Calculated properties

Co(CH3C(O)CHC(CH2)O)* → Co* + CH3C(O)CHC(CH2)O* over the Al/Co-terminated CoAl (110) surface
functional: harmonic transition-state theory on optB88-vdW//rev-vdW-DF2
remark: the same calculation in rev-vdW-DF2 missed its lab check on barriers; the program warned about an electronic state; the saddle has no imaginary mode on a rigid slab
log10 of the reverse rate constant in s⁻¹ at 300 °C, per site at unit coverages: 8.9

surface dissociation step O2(ad) → 2 O(ad) on iridium(111) with a pre-existing oxygen coverage of 9.7 atoms per nm², in-plane cell area 1.03 nm²
functional: harmonic transition-state theory on optB88-vdW//rev-vdW-DF2
remark: the same calculation in rev-vdW-DF2 missed its lab check on clean surfaces' barriers; the barrier may be too high, as the path starts above the reactants' lowest state; the layer rearranges into a higher form than its reference, and a lower one may exist; the search may have missed a lower arrangement of the layer
log10 of the reverse rate constant in s⁻¹ at 300 °C, per site at unit coverages: 0.9

the reaction CH2C* → CH2* + C* on Si/Ti-terminated C54-TiSi2(131) (axes a < b < c)
functional: harmonic transition-state theory on rev-vdW-DF2
remark: this method missed its lab check on barriers; the surface itself rearranges
log10 of the reverse rate constant in s⁻¹ at 300 °C, per site at unit coverages: 2.0

dissociation of adsorbed Ru(CH3)Cl3 into adsorbed RuCl3 and CH3 on the Al-terminated RuAl(100) surface
functional: harmonic transition-state theory on RPBE//rev-vdW-DF2
remark: a bond is so stretched that an adsorbate may be little more than its pieces; further bonds break past the saddle
log10 of the reverse rate constant in s⁻¹ at 300 °C, per site at unit coverages: 0.9